Computed values

| Compound | System | Functional | Remark | Result |
|---|---|---|---|---|
| α-AlF3(01-12) with one added AlF3 unit | ligand transfer F* + Sn(acac)2 → acac* + SnF(acac), which hands acac to the added Al atom (originally bonded to 5 F), 1.92 nm² cell | r²SCAN+rVV10 | this method missed its lab check on barriers; a barrierless path may exist; a lower path may exist; the product has a lower form | maximum energy climb along the path through desorption, from any state to a later one 1.62 eV |
| amorphous multicomponent oxide with In, Ga and Zn cations in a mole ratio of 4:1:1 | O atom (bonded to 3 In and 1 Zn at 1.92 to 2.24 Å), quenched structure 4, no defects | LAK on r²SCAN geometries | such values missed their lab check; a learned potential made the glass | ¹⁷O QCC (C_Q) 2.43 MHz |
| β-Si3N4(0001) with 6.0 NH2 and 6.0 NH per nm² | reaction N-SiH2Cl* + N2H4 → N-SiH2(NHNH2)* + HCl (co-reactant's ligand exchange; following N-H* + SiH2Cl2 → N-SiH2Cl* + HCl; the grafted Si is bonded to one NH of the surface), 1.50 nm² cell | ωB97M-V//r²SCAN+rVV10 | r2SCAN+rVV10 missed its lab check on barriers; other bonds change too | reverse barrier from the adsorbed products 0.60 eV; overall barrier height, largest energy difference between any state and a later, higher one, counting desorption 0.95 eV |
| clean anatase TiO2(101) with adsorbed PCl3 | intact molecule, surface coverage 0.86 nm^-2 | ωB97M-V//r²SCAN+rVV10 | not checked against measurements; at best metastable, as a reacted form is lower in r2SCAN+rVV10 | E_slab+ads − E_slab − E_ads,free -0.77 eV |
| Ge-alloyed polar Pca2₁ Hf0.5Zr0.5O2 with Ge on 6.25% of cation sites | (111) film with εxx = εyy = -1% in the film plane, one Hf15Zr15Ge2O64 SQS supercell, homogeneous reversal via space group Pbcm, O atoms traversing the cation planes | HSE06 on r²SCAN+rVV10 geometries | not checked against measurements | switching barrier Eb 184.3 meV per formula unit |
| interstitial H in amorphous In-Ga-Zn-O with an In:Ga:Zn atomic ratio of 5:1:3 | N = 168 atoms, sample 1 | DD-PBE0 | a learned potential made the glass; not checked against measurements | thermodynamic transition level (+1/-1) below EC (most favorable site per charge state, only hydride configurations at q = -1) -0.63 eV; (+1/-1) charge transition level below the conduction band minimum, between the most stable site of each charge state -0.63 eV |
| Si-doped GaAs (F-43m, 6.9×10²⁰ cm⁻³, 3.12% of As sites substituted) | periodic charge-neutral doping, pristine r2SCAN lattice constants, SOC not included | LAK on r²SCAN geometries | not checked against measurements | L-valley energy relative to the conduction band minimum in the undoped host 0.269 eV; conduction valley shift (EL − Ec)_doped − (EL − Ec)_undoped -0.016 eV |
| the gas-phase dissociative ionization e⁻ + GeH2(NMe2) → GeH2⁺ (as loosely held pieces) + NMe2 + 2 e⁻ | - | CCSD(T)//ωB97X-D3(BJ) | not checked against measurements | thermochemical threshold Eth(0 K) 11.02 eV |